With RPBE on rescaled r2SCAN geometries, we obtain for a substrate-free layer, 1.34 nm thick, parallel to the (010) plane of orthorhombic nickel monosilicide (space group #62) (d = 8 ML, current parallel to [100], T = 300 K) (remark: not checked against measurements) a width-normalized ballistic conductance at ΔEF = -0.2 eV of 8.15 G₀/nm, a width-normalized ballistic conductance at ΔEF = -0.1 eV of 8.74 G₀/nm, a width-normalized ballistic conductance at ΔEF = +0.1 eV of 10.6 G₀/nm and a width-normalized ballistic conductance at ΔEF = +0.2 eV of 10.4 G₀/nm.
Calculations on a free-standing 1.95 nm thick (001) film of WSi2 (space group I4/mmm) (15 atomic layers, both faces Si-terminated and cut 1.29 Å above the next W layer, 300 K, current along [010]) with PBEsol on rescaled r2SCAN geometries (remark: not checked against measurements) yield a width-normalized ballistic conductance at ΔEF = -0.2 eV of 9.70 G₀/nm, a width-normalized ballistic conductance at ΔEF = -0.1 eV of 7.81 G₀/nm, a width-normalized ballistic conductance at ΔEF = +0.1 eV of 7.54 G₀/nm and a width-normalized ballistic conductance at ΔEF = +0.2 eV of 9.98 G₀/nm.
Calculations on a substrate-free layer, 3 nm thick, parallel to the (111) plane of cubic molybdenum (space group #229) (d = 33 ML, current parallel to [10-1], T = 300 K) with RPBE on rescaled r2SCAN geometries (remark: not checked against measurements) yield a width-normalized ballistic conductance at ΔEF = -0.2 eV of 21.5 G₀/nm, a width-normalized ballistic conductance at ΔEF = -0.1 eV of 19.5 G₀/nm, a width-normalized ballistic conductance at ΔEF = +0.1 eV of 19.1 G₀/nm and a width-normalized ballistic conductance at ΔEF = +0.2 eV of 21.4 G₀/nm.
With r²SCAN, we obtain for a substrate-free layer, 1.43 nm thick, parallel to the (111) plane of cubic gold (space group #225) (d = 6 ML, current parallel to [1-21], T = 300 K) (remark: not checked against measurements) a ballistic conductance per unit width of 15.6 G₀/nm, a ballistic conductance per unit area of 0.846 ×10¹⁵ S/m², a (G_bal/A)/(G_bal/A)_bulk of 0.978 and a σ/σ_bulk (same constant τ) of 0.983.
Calculations on a substrate-free layer, 0.7 nm thick, parallel to the (001) plane of orthorhombic dinickel silicide (space group #62) (atomic layers: 12, termination: Ni on Si (both faces), unrelaxed first interlayer spacing: 0.64 Å, temperature: 300 K, current direction: [100]) with RPBE on rescaled r2SCAN geometries (remark: not checked against measurements) yield a ballistic conductance per unit width of 6.11 G₀/nm, a ballistic conductance per unit area of 0.662 ×10¹⁵ S/m², a (G_bal/A)/(G_bal/A)_bulk of 1.01 and a σ/σ_bulk (same constant τ) of 0.963.
With PBEsol + non-self-consistent spin-orbit coupling on rescaled r2SCAN geometries, we obtain for a substrate-free layer, 0.83 nm thick, parallel to the (100) plane of orthorhombic iridium monosilicide (space group #62) (atomic layers: 9, termination: Si on Ir (both faces), unrelaxed first interlayer spacing: 1.00 Å, temperature: 300 K, current direction: [001]) (remark: not checked against measurements) a ballistic conductance per unit width of 6.20 G₀/nm, a ballistic conductance per unit area of 0.579 ×10¹⁵ S/m², a (G_bal/A)/(G_bal/A)_bulk of 1.85 and a σ/σ_bulk (same constant τ) of 1.81.
With RPBE on rescaled r2SCAN geometries, we obtain for a substrate-free layer, 1.73 nm thick, parallel to the (0001) plane of hexagonal osmium (space group #194) (d = 8 ML, current parallel to [11-20], T = 300 K) (remark: not checked against measurements) a ballistic conductance per unit width of 29.6 G₀/nm, a ballistic conductance per unit area of 1.32 ×10¹⁵ S/m², a (G_bal/A)/(G_bal/A)_bulk of 1.13 and a σ/σ_bulk (same constant τ) of 1.00.
With PBEsol on rescaled r2SCAN geometries, we obtain for a free-standing 3.07 nm thick (111) film of CoSi2 (space group Fm-3m) (30 atomic layers, both faces Si-terminated and cut 0.77 Å above the next Co layer, with 8.2 H atoms/nm² adsorbed in an ordered layer on the top face, 300 K, current along [1-21]) (remark: not checked against measurements) a ballistic conductance per unit width of 27.9 G₀/nm, a ballistic conductance per unit area of 0.704 ×10¹⁵ S/m², a (G_bal/A)/(G_bal/A)_bulk of 0.860, a σ/σ_bulk (same constant τ) of 0.706 and a fraction of the adsorbate-free film's ballistic conductance along the same lattice direction of 0.924.
With r²SCAN, we obtain for a free-standing 1.24 nm thick (110) film of RuSi (space group Pm-3m) (6 atomic layers, 300 K, current along [001]) (remark: not checked against measurements) a ballistic conductance per unit width of 11.8 G₀/nm, a ballistic conductance per unit area of 0.737 ×10¹⁵ S/m², a (G_bal/A)/(G_bal/A)_bulk of 1.70 and a σ/σ_bulk (same constant τ) of 1.26.
Calculations on a substrate-free layer, 2.92 nm thick, parallel to the (110) plane of cubic tungsten (space group #229) (d = 13 ML, current parallel to [001], T = 300 K) with PBEsol + non-self-consistent spin-orbit coupling on rescaled r2SCAN geometries (remark: not checked against measurements) yield a ballistic conductance per unit width of 36.4 G₀/nm, a ballistic conductance per unit area of 0.973 ×10¹⁵ S/m², a (G_bal/A)/(G_bal/A)_bulk of 1.09 and a σ/σ_bulk (same constant τ) of 0.958.
Calculations on a substrate-free layer, 1.14 nm thick, parallel to the (110) plane of cubic nickel disilicide (space group #225) (d = 6 ML, current parallel to [1-10], T = 300 K) with RPBE on rescaled r2SCAN geometries (remark: not checked against measurements) yield a ballistic conductance per unit width of 5.73 G₀/nm, a ballistic conductance per unit area of 0.382 ×10¹⁵ S/m², a (G_bal/A)/(G_bal/A)_bulk of 0.642 and a σ/σ_bulk (same constant τ) of 0.561.
With PBEsol on rescaled r2SCAN geometries, we obtain for a free-standing 0.95 nm thick (100) film of Rh (space group Fm-3m) (5 atomic layers, 300 K, current along [011]) (remark: not checked against measurements) a ballistic conductance per unit width of 21.9 G₀/nm, a ballistic conductance per unit area of 1.79 ×10¹⁵ S/m², a (G_bal/A)/(G_bal/A)_bulk of 0.771 and a σ/σ_bulk (same constant τ) of 0.591.
With PBEsol on rescaled r2SCAN geometries, we obtain for a substrate-free layer, 0.68 nm thick, parallel to the (110) plane of cubic iridium (space group #225) (thickness: 5 atomic layers, top-side adsorbate: ordered N at 9.5 atoms/nm², temperature: 300 K, transport direction: [1-10]) (remark: not checked against measurements) a ballistic conductance per unit width of 11.3 G₀/nm, a ballistic conductance per unit area of 1.29 ×10¹⁵ S/m², a (G_bal/A)/(G_bal/A)_bulk of 0.631 and a σ/σ_bulk (same constant τ) of 0.417.
With PBEsol + non-self-consistent spin-orbit coupling on rescaled r2SCAN geometries, we obtain for a free-standing 3.08 nm thick (10-10) film of MoP (space group P-6m2) (22 atomic layers, unlike faces with the top one P-terminated, 300 K, current along [0001]) (remark: not checked against measurements) a ballistic conductance per unit width of 22.8 G₀/nm, a ballistic conductance per unit area of 0.576 ×10¹⁵ S/m², a (G_bal/A)/(G_bal/A)_bulk of 0.761 and a σ/σ_bulk (same constant τ) of 0.562.
Calculations on a substrate-free layer, 1.89 nm thick, parallel to the (111) plane of cubic scandium trialuminide (space group #221) (thickness: 8 atomic layers, top-side adsorbate: ordered N at 3.5 atoms/nm², temperature: 300 K, transport direction: [1-21]) with r²SCAN (remark: not checked against measurements) yield a width-normalized ballistic conductance at ΔEF = -0.2 eV of 9.61 G₀/nm, a width-normalized ballistic conductance at ΔEF = -0.1 eV of 8.68 G₀/nm, a width-normalized ballistic conductance at ΔEF = +0.1 eV of 7.43 G₀/nm and a width-normalized ballistic conductance at ΔEF = +0.2 eV of 7.61 G₀/nm.
With r²SCAN, we obtain for a substrate-free layer, 3.98 nm thick, parallel to the (110) plane of cubic tantalum (space group #229) (d = 17 ML, current parallel to [001], T = 300 K) (remark: not checked against measurements) a ballistic conductance per unit width of 84.8 G₀/nm, a ballistic conductance per unit area of 1.65 ×10¹⁵ S/m², a (G_bal/A)/(G_bal/A)_bulk of 0.938 and a σ/σ_bulk (same constant τ) of 0.871.
With PBEsol on rescaled r2SCAN geometries, we obtain for a substrate-free layer, 3 nm thick, parallel to the (100) plane of cubic nickel monoaluminide (space group #221) (21-atomic-layer slab, Al termination on both surfaces, 300 K, current ∥ [010]) (remark: not checked against measurements) a width-normalized ballistic conductance at ΔEF = -0.2 eV of 38.7 G₀/nm, a width-normalized ballistic conductance at ΔEF = -0.1 eV of 38.5 G₀/nm, a width-normalized ballistic conductance at ΔEF = +0.1 eV of 38.8 G₀/nm and a width-normalized ballistic conductance at ΔEF = +0.2 eV of 38.4 G₀/nm.
With PBEsol on rescaled r2SCAN geometries, we obtain for a substrate-free layer, 0.62 nm thick, parallel to the (111) plane of cubic copper (space group #225) (thickness: 3 atomic layers, top-side adsorbate: ordered Cl at 9 atoms/nm², temperature: 300 K, transport direction: [10-1]) (remark: not checked against measurements; the adsorbed atoms are so close that they probably repel and overlap) a width-normalized ballistic conductance at ΔEF = -0.2 eV of 7.21 G₀/nm, a width-normalized ballistic conductance at ΔEF = -0.1 eV of 6.97 G₀/nm, a width-normalized ballistic conductance at ΔEF = +0.1 eV of 7.65 G₀/nm and a width-normalized ballistic conductance at ΔEF = +0.2 eV of 8.00 G₀/nm.
Calculations on a substrate-free layer, 1.3 nm thick, parallel to the (0001) plane of hexagonal tantalum nitride (space group #187) (9-atomic-layer slab, Ta termination on both surfaces, 300 K, current ∥ [1-100]) with RPBE on rescaled r2SCAN geometries (remark: not checked against measurements; functionals differ widely on its moments) yield a ballistic conductance per unit width of 8.55 G₀/nm, a ballistic conductance per unit area of 0.506 ×10¹⁵ S/m², a (G_bal/A)/(G_bal/A)_bulk of 12.2 and a σ/σ_bulk (same constant τ) of 10.7.
With RPBE on rescaled r2SCAN geometries, we obtain for a free-standing 1.84 nm thick (110) film of CuAl2 (space group I4/mcm) (17 atomic layers, both faces Al-terminated and cut 1.35 Å above the next Al layer, 300 K, current along [1-1-1]) (remark: not checked against measurements) a width-normalized ballistic conductance at ΔEF = -0.2 eV of 20.6 G₀/nm, a width-normalized ballistic conductance at ΔEF = -0.1 eV of 20.2 G₀/nm, a width-normalized ballistic conductance at ΔEF = +0.1 eV of 19.3 G₀/nm and a width-normalized ballistic conductance at ΔEF = +0.2 eV of 17.7 G₀/nm.
Calculations on a free-standing 1.06 nm thick (110) film of IrAl (space group Pm-3m) (5 atomic layers, 300 K, current along [1-10]) with PBEsol + non-self-consistent spin-orbit coupling on rescaled r2SCAN geometries (remark: not checked against measurements) yield a width-normalized ballistic conductance at ΔEF = -0.2 eV of 5.84 G₀/nm, a width-normalized ballistic conductance at ΔEF = -0.1 eV of 5.71 G₀/nm, a width-normalized ballistic conductance at ΔEF = +0.1 eV of 4.49 G₀/nm and a width-normalized ballistic conductance at ΔEF = +0.2 eV of 4.26 G₀/nm.
Calculations on a free-standing 2.99 nm thick (111) film of Al (space group Fm-3m) (13 atomic layers, 300 K, current along [10-1]) with r²SCAN (remark: not checked against measurements) yield a ballistic conductance per unit width of 42.6 G₀/nm, a ballistic conductance per unit area of 1.10 ×10¹⁵ S/m², a (G_bal/A)/(G_bal/A)_bulk of 0.804 and a σ/σ_bulk (same constant τ) of 0.677.
With PBEsol on rescaled r2SCAN geometries, we obtain for a substrate-free layer, 0.64 nm thick, parallel to the (0001) plane of hexagonal ruthenium (space group #194) (thickness: 3 atomic layers, top-side adsorbate: ordered F at 7.9 atoms/nm², temperature: 300 K, transport direction: [11-20]) (remark: not checked against measurements) a ballistic conductance per unit width of 11.8 G₀/nm, a ballistic conductance per unit area of 1.43 ×10¹⁵ S/m², a (G_bal/A)/(G_bal/A)_bulk of 0.975, a σ/σ_bulk (same constant τ) of 0.831 and a fraction of the adsorbate-free film's ballistic conductance along the same lattice direction of 0.866.
With RPBE on rescaled r2SCAN geometries, we obtain for a substrate-free layer, 1.85 nm thick, parallel to the (0001) plane of hexagonal tungsten carbide (space group #187) (13-atomic-layer slab, W termination on both surfaces, 300 K, current ∥ [11-20]) (remark: not checked against measurements) a ballistic conductance per unit width of 8.14 G₀/nm, a ballistic conductance per unit area of 0.339 ×10¹⁵ S/m², a (G_bal/A)/(G_bal/A)_bulk of 1.23 and a σ/σ_bulk (same constant τ) of 1.26.